Within LC-ωPBE-D3(BJ)/SMD//B3LYP-D4, the aqueous cleavage of the Si-C bond of SiF3-CH=CH2 (a cluster model of a low-k film, as made or after a plasma) by F⁻ (3 extra explicit H2O, [etchant] = 1 M, associative pathway) (remark: this method missed its lab check; the change with temperature is unreliable) is found to have a log10 of the Eyring rate per bond in s⁻¹ (80 °C, 1 mol/L of etchant) of -4.3.
HF2⁻-induced cleavage of the Si-C bond of SiF3-CH2F in water (cluster model of an as-deposited or plasma-treated low-k film) (3 extra explicit H2O, [etchant] = 1 M, associative pathway) was studied in r2SCAN-D4/SMD//B3LYP-D4 (remark: this method missed its lab check; the change with temperature is unreliable), where its log10 of the Eyring rate per bond in s⁻¹ (80 °C, 1 mol/L of etchant) equals 0.1.
Within LC-ωPBE-D3(BJ)/SMD//B3LYP-D4, the H2SO5-induced oxidation in water of the Si–Ge linkage in a Si(GeH3)3–GeH3 cluster representing SiGe (3 more explicit waters, c(etchant) = 1 mol/L, etchant preassembled, oxidation in one step) (remark: this method missed its lab check; the change with temperature is unreliable; ωB97M-V's barriers for Ge and SiGe are far above those from measured etch rates) is found to have a log10 of the Eyring rate per bond in s⁻¹ (80 °C, 1 mol/L of preassociated etchant) of -12.3 and a log10 of the Eyring rate per bond in s⁻¹ (130 °C, 1 mol/L of preassociated etchant) of -10.3.
the aqueous cleavage of the Hf-O bond of Hf(OH)3-OAl(OH)2(H2O) (a cluster model of doped or mixed HfO2) by HF with H3O⁺ (3 further explicit waters, etchant at 1 mol/L, its parts already together, a path on which the metal first binds the new group) was studied in ωB97M-V/C-PCM//B3LYP-D4 (remark: this method missed its lab check; the change with temperature is unreliable; the metal has fewer neighbors than in many solids, so may react far more easily than its film; the metal may hold too few waters; ωB97M-V's barriers on metals are below measured ones; forms with a further bridge, which can be much lower, were left out), where its log10 of the Eyring rate per bond in s⁻¹ (80 °C, 1 mol/L of preassociated etchant) equals 4.5.